Simulation summary

PBEsol ΔSCF on r2SCAN geometries gives a Zn-on-Ga antisite in indium gallium zinc oxide in P2/m (Ga and Zn ordered in rows, charge -1, atom: O with 1 Ga at 1.86 Å and 3 Zn at 1.95 to 2.21 Å, 2.0 Å from the defect) (remark: such values missed their lab check) a core-level O 1s binding-energy shift (relative to the same site in the perfect crystal) of -0.73 eV and a core-level O 1s binding-energy shift (relative to the mean over O's sites in the perfect crystal) of -0.47 eV. r2SCAN ΔSCF on HSE06 geometries predicts that an O atom (bonded to 3 Al at 1.77 to 1.80 Å; 2.7 Å from the defect's centre; 1.5 Å into the amorphous Al2O3 from the interface) at an O vacancy with added N (charge +1; 0.1 Å into the amorphous InGaZnO4 from the interface) in a stack of a-Al2O3/a-InGaZnO4 stack (remark: atoms' shifts narrowly missed their lab check; one small model of the interface; includes a wider rearrangement of the stack; the band offset between the layers probably has the wrong sign) has a core-level O 1s binding-energy shift (relative to the mean line inside the amorphous InGaZnO4 without the defect) of 1.83 eV.